Within HSE06-D3(BJ)//r2SCAN+rVV10, the reaction Ga(CH3)3(g) → Ga(CH3)2* + CH3* (dissociative adsorption; Ga(CH3)2 goes to the As atom and CH3 to the In atom) at two bonded surface atoms (bare In and bare As) on bare GaAs(110) surface (periodic surface cell, 1.35 nm²) (remark: not checked against measurements; the adsorbed state is at another site) is found to have an adsorption energy before reaction (negative if bound) of -1.14 eV.
Within ωB97M-V//r2SCAN+rVV10, the reaction O-SiMe3* + Ti(OiPr)4 → O-Ti(OiPr)3* + SiMe3(OiPr) (inhibitor's displacement; following O-H* + SiMe3(NMe2) → O-SiMe3* + HNMe2; the grafted Si is bonded to one O of the surface) on α-cristobalite SiO2(101) with 4.9 single silanols per nm² (1.63 nm² cell) (remark: not checked against measurements) is found to have an adsorption energy before reaction (negative if bound) of -1.49 eV, a reaction energy ΔE, separated reactants → separated products of -0.54 eV, an energy of the separated products relative to the separated reactants, at the best site found of -0.74 eV, a reaction energy from separated reactants to adsorbed products, before desorption of -0.95 eV and a desorption energy of the gas-phase product of 0.41 eV.
The reaction O-H* + Ta(NMe2)5 → O-Ta(NMe2)4* + HNMe2 (first ligand exchange) on hydroxylated monoclinic HfO2(001), with 7.6 bridging OH per nm² (1.06 nm² cell) was studied in HSE06-D3(BJ)//r2SCAN+rVV10 (remark: not checked against measurements), where its adsorption energy before reaction (negative if bound) equals -1.39 eV, its reaction energy ΔE, separated reactants → separated products equals -1.23 eV, its energy of the separated products relative to the separated reactants, at the best site found equals -1.95 eV, its reaction energy from separated reactants to adsorbed products, before desorption equals -1.36 eV and its desorption energy of the gas-phase product equals 0.13 eV.
The etch step (*N)2(*NH)Si(OH) + HCl(g) → (*N)2(*NH)SiCl + H2O(g) (HCl replacing OH) on β-Si3N4(0001) with a mixed termination of 6.0 NH2 nm⁻² and 6.0 NH nm⁻² (supercell cross-section 1.50 nm²) was studied in HSE06-D3(BJ)//r2SCAN+rVV10 (remark: not checked against measurements; a proton is already shared or passed in the adsorbed state), where its reactant adsorption energy (negative if bound) equals -1.01 eV.
The reaction O-H* + TiCl4 → O-TiCl3* + HCl (first ligand exchange) on TiN(111), with a full layer of O in the places of the next N, and H on one O in three (0.93 nm² cell) was studied in RPBE//r2SCAN+rVV10 (remark: not checked against measurements), where its adsorption energy before reaction (negative if bound) equals 0.60 eV, its energy of the separated products relative to the separated reactants, at the best site found equals 0.58 eV and its reaction energy from separated reactants to adsorbed products, before desorption equals 0.47 eV.
Within HSE06-D3(BJ)//r2SCAN+rVV10 with a ωB97M-V cluster correction, the etch step (*Ge)(*Si)SiCl2 + HCl(g) → (*Ge)SiCl3 + *SiH (HCl breaking the Si-Si back bond; once the site has reacted with 1 HCl) on Cl/Si0.5Ge0.5(100)-(2×1) at a coverage of one Cl on each dimer atom (supercell cross-section 1.22 nm²) (remark: not checked against measurements; includes the strain of a crowded layer; one random arrangement of the alloy) is found to have a reactant adsorption energy (negative if bound) of -0.17 eV.
The reaction SiH4(g) → SiH3* + H* (dissociative adsorption; SiH3 goes to the As atom and H to the In atom) at two bonded surface atoms (bare In and bare As) on clean InAs(110) (1.57 nm² cell) was studied in rev-vdW-DF2//r2SCAN+rVV10 (remark: not checked against measurements), where its adsorption energy before reaction (negative if bound) equals -0.27 eV, its E_rxn (product vs. separated reactants) equals 0.75 eV and its reaction energy ΔE, separated reactants → product, at the most favorable site found equals -0.30 eV.
The reaction GeCl4(g) + H* → GeCl3* + HCl(g) (exchange with a surface group; the two bonds swap partners) at a surface Ge atom on H/Ge(110) (periodic surface cell, 1.36 nm²) was studied in HSE06-D3(BJ)//r2SCAN+rVV10 (remark: not checked against measurements), where its adsorption energy before reaction (negative if bound) equals -0.44 eV, its reaction energy ΔE, separated reactants → separated products equals -0.42 eV, its reaction energy from separated reactants to adsorbed products, before desorption equals -0.69 eV and its desorption energy of the gas-phase product equals 0.27 eV.
The reaction H2O(g) → OH* + H* (dissociative adsorption; OH goes to the Ga atom and H to the As atom) at a threefold atom at the trench's edge and the dimer atom that it bears (bare Ga and bare As) on clean GaAs(001)-β2(2×4) (2.55 nm² cell) was studied in RPBE//r2SCAN+rVV10 (remark: not checked against measurements), where its adsorption energy before reaction (negative if bound) equals -0.29 eV and its E_rxn (product vs. separated reactants) equals -0.08 eV.
Within RPBE//r2SCAN+rVV10, the ligand transfer F* + Hhfac → hfac* + HF, which hands hfac to a top Zr atom (originally bonded to 6 F) on amorphous ZrF4 (1.39 nm² cell) (remark: not checked against measurements; one site of one small amorphous model) is found to have an adsorption energy before reaction (negative if bound) of 0.47 eV, a reaction energy from the separated reactants to the adsorbed products, before desorption of 1.13 eV and a reaction energy from the separated reactants to the separated products, in the surface's lowest form found of 0.64 eV.
Within rev-vdW-DF2//r2SCAN+rVV10, the ligand transfer O* + TiF4 → O-TiF3* + F*, which hands F to a top Al atom (originally bonded to 3 O) on bare α-Al2O3(0001) (1.37 nm² cell) (remark: not checked against measurements) is found to have an adsorption energy before reaction (negative if bound) of -3.98 eV and a product energy with respect to the separated reactants of -4.06 eV.
The reaction NH2* + MeOH → OMe* + NH3 (surface group's replacement) on GaN(10-10) with NH2 and H coadsorbed on all surface Ga and N sites, respectively (one per site) (slab area 0.99 nm² per cell) was studied in rev-vdW-DF2//r2SCAN+rVV10 (remark: not checked against measurements), where its reactant adsorption energy (negative if bound) equals -0.61 eV, its overall reaction energy ΔE (isolated reactants → isolated products) equals -0.44 eV, its reaction energy from isolated reactants to adsorbed products (before desorption) equals -0.62 eV and its E_des of the gas-phase product equals 0.18 eV.